With HSE06, we obtain for Zn3PCl2F in Pm a calculated smallest direct gap of 2.12 eV.
Calculations on La2Mn3O9 in C2/m with HSE06 yield a calculated smallest direct gap of 1.85 eV.
With HSE06, we obtain for paracelsian (barium aluminosilicate) a calculated smallest direct gap of 6.71 eV.
Calculations on triclinic Sr16AuZr7O32 in P1, no. 1 with r²SCAN0 yield a calculated smallest direct gap of 4.29 eV, a density of 5.32 g/cm³ and a signed distance to the hull of all other phases (positive above) of 90 meV atom⁻¹.
Calculations on sulvanite-type copper tantalum sulfide with HSEsol yield a calculated smallest direct gap of 3.46 eV, a density of 5.04 g/cm³ and a signed distance to the hull of all other phases (positive above) of -71 meV atom⁻¹.
With HSE06, we obtain for orthorhombic Ti2SrO5 in Cmcm, no. 63 a calculated smallest direct gap of 4.73 eV.
With HSE06, we obtain for triclinic BaFe2P4O14 in P-1, no. 2 a calculated smallest direct gap of 4.17 eV, a density of 3.45 g/cm³ and a signed distance to the hull of all other phases (positive above) of -21 meV atom⁻¹.
With HSE06, we obtain for monoclinic Zn3Cu2SiS6 in Cm, no. 8 a calculated smallest direct gap of 2.63 eV and a density of 3.97 g/cm³.
Calculations on tetragonal CaMg(CO3)2 (calcium magnesium carbonate) in P-4n2, no. 118 with HSE06 yield a calculated smallest direct gap of 6.35 eV.
With HSE06, we obtain for La4O4(O2)3 in C2/m a calculated smallest direct gap of 2.16 eV.
With HSE06, we obtain for Li2Sr3Mg2Al2N6 in Cm a calculated smallest direct gap of 3.28 eV and a calculated fundamental gap including spin–orbit effects of 3.13 eV.
Calculations on trigonal RuSi14H12 in P3, no. 143 (spin polarization neglected) with r²SCAN yield a calculated smallest direct gap of 1.43 eV.
Calculations on monoclinic GaLuSrSiO6 in P21/c, no. 14 with HSE06 yield a calculated smallest direct gap of 5.88 eV and a calculated fundamental gap including spin–orbit effects of 5.86 eV.
Calculations on CaGe in P21/c with HSE06 yield a calculated smallest direct gap of 0.89 eV and a calculated fundamental gap including spin–orbit effects of 0.58 eV.
With r²SCAN+U, we obtain for orthorhombic TcNiZnO4 in C2221, no. 20 a calculated smallest direct gap of 1.79 eV.
With HSE06, we obtain for rhombohedral InScNa2S4 in R-3m, no. 166 a calculated smallest direct gap of 3.18 eV and a calculated fundamental gap including spin–orbit effects of 2.83 eV.